With r²SCAN+rVV10, we obtain for InTe [R3m] (at 600 K) a median speed (heat carriers along the worst direction) of 0.80 km/s and a median lifetime (heat carriers along the worst direction) of 35 ps.
With r²SCAN+rVV10, we obtain for CaSn2O3 [Pnma] (at 300 K) a median speed (heat carriers along the best direction) of 1.8 km/s and a median lifetime (heat carriers along the best direction) of 19 ps.
Calculations on Al2MgSe2S2 [R-3m, No. 166] (at 300 kelvin) with r²SCAN+rVV10 yield a median speed (heat carriers along the best direction) of 2.3 km/s and a median lifetime (heat carriers along the best direction) of 19 ps.
With r²SCAN+rVV10, we obtain for CrNbS5 [P21/m] (at 300 K) a median speed (heat carriers along the worst direction) of 1.5 km/s and a median lifetime (heat carriers along the worst direction) of 36 ps.
With DFT-r2SCAN, we obtain for Rh2Se3O9 [P63/m, No. 176] (at 300 kelvin) a median speed (heat carriers along the worst direction) of 1.5 km/s and a median lifetime (heat carriers along the worst direction) of 42 ps.
With r²SCAN+rVV10, we obtain for Ga2Cs2As2O [C2/m, No. 12] (at 300 kelvin) a median speed (heat carriers along the best direction) of 1.5 km/s and a median lifetime (heat carriers along the best direction) of 14 ps.
Calculations on WSn2O5 [P21/c, No. 14] (at 600 kelvin) with r²SCAN+rVV10 yield a median speed (heat carriers along the best direction) of 1.6 km/s and a median lifetime (heat carriers along the best direction) of 5.3 ps.
Calculations on brannerite-type V2MgO6 [C2/m, No. 12] (at 300 kelvin) with DFT-r2SCAN yield a median speed (heat carriers along the best direction) of 3.1 km/s and a median lifetime (heat carriers along the best direction) of 1.5 ps.
Calculations on PbNiSe2O6 [Cmc21, No. 36] (at 300 kelvin) with r²SCAN+U yield a median speed (heat carriers along the worst direction) of 1.4 km/s and a median lifetime (heat carriers along the worst direction) of 7.0 ps.
With r²SCAN+rVV10, we obtain for CrPt2Se6 [C2/m, No. 12] (at 600 kelvin) a median speed (heat carriers along the best direction) of 1.8 km/s and a median lifetime (heat carriers along the best direction) of 8.7 ps.
Calculations on MnCo2Se4 [C2/m, No. 12] (at 600 kelvin) with DFT-r2SCAN yield a median speed (heat carriers along the worst direction) of 1.1 km/s and a median lifetime (heat carriers along the worst direction) of 3.1 ps.
With DFT-r2SCAN, we obtain for Pr2Te4O11 [C2/c, No. 15] (at 300 kelvin) a median speed (heat carriers along the worst direction) of 1.4 km/s and a median lifetime (heat carriers along the worst direction) of 11 ps.
With DFT-r2SCAN, we obtain for Cr3KS5 [C2/m, No. 12] (at 300 kelvin) a median speed (heat carriers along the worst direction) of 1.5 km/s and a median lifetime (heat carriers along the worst direction) of 15 ps.
With r²SCAN+rVV10, we obtain for Au2BaGeS4 [I222, No. 23] (at 300 kelvin) a median speed (heat carriers along the best direction) of 1.2 km/s and a median lifetime (heat carriers along the best direction) of 9.5 ps.
Calculations on γ-MoCuO4 (at 600 kelvin) with DFT-r2SCAN yield a median speed (heat carriers along the best direction) of 2.0 km/s and a median lifetime (heat carriers along the best direction) of 3.5 ps.
Calculations on NaTmS2O8 [P21/m, No. 11] (at 300 kelvin) with DFT-r2SCAN yield a median speed (heat carriers along the worst direction) of 1.3 km/s and a median lifetime (heat carriers along the worst direction) of 14 ps.